When Rh in place of one Si atom 4.5 Å below the Si-terminated IrSi(011) surface (axes b < a < c) is calculated with BEEF-vdW on rescaled rev-vdW-DF2 geometries (remark: the same calculation in rev-vdW-DF2 missed its lab check on pure metals; a whole plane shifted sideways, so it may depend on the slab's size), the Rh-for-Si substitution energy vs. solid rhodium and silicon is 3.02 eV.
When germanium replacing one titanium atom 1.0 Å below the silicon-terminated (021) face of C49-TiSi2 (a < c < b, Ge relaxes away from the substitutional site) is calculated with r2SCAN+rVV10 on rescaled rev-vdW-DF2 geometries (remark: the same calculation in rev-vdW-DF2 missed its lab check on pure metals; the real surface would probably be partly covered by its own adatoms; metastable, as the impurity lies lower away from the site), the Ge-for-Ti substitution energy vs. solid germanium and titanium is 2.93 eV.
When TiN(100) with Rh in place of one Ti atom 2.2 Å below the surface is calculated with rev-vdW-DF2 (remark: this method missed its lab check on pure metals), the Rh-for-Ti substitution energy vs. solid rhodium and titanium is 5.39 eV and the energy change on moving the impurity to this site from an equivalent site 4.2 Å below the surface is -0.40 eV.
We ran DFT-r2SCAN on amorphous Ru50Zr50 with one Ru atom replaced by Pt (sample mean, one value per site) (remark: not checked against measurements; a learned potential made the glass) and found that its substitutional defect formation energy (bulk Pt and bulk Ru reservoirs) is -1.44 eV.
We ran rev-vdW-DF2 on Ir in place of one Ni atom 1.6 Å below the Ni/Si-terminated NiSi(010) surface (axes b < a < c) (remark: this method missed its lab check on pure metals) and found that its incorporation energy of Ir in place of Ni with respect to crystalline Ir and ferromagnetic crystalline Ni is -0.29 eV and its energy change on moving the impurity to this site from an equivalent site 5.0 Å below the surface is -0.01 eV.
When Mg-substituted tetragonal MoSi2(110) (one Mo site, 4.6 Å below the Mo/Si-terminated surface) is calculated with r2SCAN+rVV10 on rescaled rev-vdW-DF2 geometries (remark: the same calculation in rev-vdW-DF2 missed its lab check on pure metals), the Mg-for-Mo substitution energy vs. solid magnesium and molybdenum is 3.47 eV.
We ran rev-vdW-DF2 on H substituting for one Ru atom at a depth of 2.1 Å in Ru(0001) (H at the vacancy edge, cost of creating the vacancy included) (remark: this method missed its lab check on pure metals) and found that its substitution energy of H for Ru, H from gaseous ½ H2, Ru returned to solid Ru is 2.33 eV and its energy change on moving the impurity to this site from an equivalent site 4.2 Å below the surface is -0.27 eV.
We ran RPBE on rescaled rev-vdW-DF2 geometries on niobium incorporated at one Si lattice site 5.1 Å beneath the PtSi(011) surface (Si-terminated) (b < a < c setting) (remark: the same calculation in rev-vdW-DF2 missed its lab check on pure metals) and found that its Nb-for-Si substitution energy vs. solid niobium and silicon is 1.79 eV.
When Sn substituting for one Si atom at a depth of 5.1 Å in Si/Ti-terminated Ti5Si3(0001) is calculated with rev-vdW-DF2 (remark: this method missed its lab check on pure metals), the energy to substitute tin for silicon, with solid α-tin and solid silicon as reservoirs is 1.46 eV.
When silver incorporated at one Sc lattice site 2.6 Å beneath the ScSi(010) surface (Sc-terminated) (lattice parameters c < a < b) is calculated with BEEF-vdW on rescaled rev-vdW-DF2 geometries (remark: the same calculation in rev-vdW-DF2 missed its lab check on pure metals), the Ag-for-Sc substitution energy vs. solid silver and scandium is 2.53 eV and the energy change on moving the impurity to this site from an equivalent site 4.8 Å below the surface is 0.00 eV.
We ran RPBE on rescaled rev-vdW-DF2 geometries on one Ga atom filling a single Si vacancy 1.9 Å beneath the Co/Si-terminated (110) facet of CoSi2 (remark: the same calculation in rev-vdW-DF2 missed its lab check on pure metals) and found that its substitution energy E_sub with GaH3 gas minus 3/2 H2 as the Ga reservoir and solid Si as the Si reservoir is -0.48 eV and its energy change on moving the impurity to this site from an equivalent site 3.8 Å below the surface is 0.05 eV.
When Ni in place of one Al atom 2.9 Å below the Al-terminated NiAl(100) surface is calculated with BEEF-vdW on rescaled rev-vdW-DF2 geometries (remark: the same calculation in rev-vdW-DF2 missed its lab check on pure metals; the clean slab may be magnetic), the energy of substituting an atom from ferromagnetic solid nickel for aluminum, with the removed atom going to solid aluminum is 0.77 eV.
When Rh substituting for one Cu atom at a depth of 3.6 Å in Cu(100) is calculated with r2SCAN+rVV10 on rescaled rev-vdW-DF2 geometries (remark: the same calculation in rev-vdW-DF2 missed its lab check on pure metals), the Rh-for-Cu substitution energy vs. solid rhodium and copper is -0.01 eV and the energy change on moving the impurity to this site from an equivalent site 5.4 Å below the surface is 0.01 eV.
We ran RPBE on rescaled rev-vdW-DF2 geometries on Nb substituting for one W atom at a depth of 1.5 Å in W(100) (remark: the same calculation in rev-vdW-DF2 missed its lab check on pure metals) and found that its Nb-for-W substitution energy vs. solid niobium and tungsten is -0.19 eV and its energy change on moving the impurity to this site from an equivalent site 4.6 Å below the surface is -0.01 eV.
We ran r2SCAN+rVV10 on rescaled rev-vdW-DF2 geometries on Nb-doped stepped Ir(211) (one dopant atom on the Ir site 4.6 Å below the surface) (remark: the same calculation in rev-vdW-DF2 missed its lab check on pure metals) and found that its Nb-for-Ir substitution energy vs. solid niobium and iridium is -1.98 eV.
When the Zn_Zr defect 4.3 Å beneath the Si-terminated (021) surface of ZrSi2 (lattice parameters c < a < b) is calculated with BEEF-vdW on rescaled rev-vdW-DF2 geometries (remark: the same calculation in rev-vdW-DF2 missed its lab check on pure metals; not fully relaxed), the Zn-for-Zr substitution energy vs. solid zinc and zirconium is 4.39 eV and the energy change on moving the impurity to this site from an equivalent site 4.6 Å below the surface is 0.31 eV.